Computed values

According to r²SCAN+rVV10, the reaction Mo(NMe2)4 → C8H23MoN4* + H* (by C-H scission; Mo(NMe2)4 = tetrakis(dimethylamido)molybdenum) at a full inhibitor layer of bis(dimethylamino)dimethylsilane (bound by SiMe2(NMe2)2 → SiC6H17N2* + ½ H2; 2.0 per nm²) on clean Mo(110) (supercell area of 1.54 nm²) (remark: the inhibitors move aside, over an unknown barrier) has a Bader charge of the reacting Mo atom at the transition state of 0.15 e, a Bader charge of the reacting C atom at the transition state of 0.37 e and a Bader charge of the reacting H atom at the transition state of -0.32 e.